Crystal & Space group & System & Functional & Remark & Electron affinity χ [eV] \\
\hline
WMoO6 & Pm & sheet, 2 layers & rVV10 & doubtful & 6.99 \\
(11-20)-oriented SnMgSSe surface & R3m & 3.9-Å-thick slab & DFT-LDA & - & 3.22 \\
(11-20)-oriented ordered AlP0.25As0.5Sb0.25 surface & R3m & 6.1-Å-thick slab & revTPSS & - & 5.06 \\
HfSe2 & P63/mmc & sheet, 2 layers & PBE+D3(BJ) & - & 5.56 \\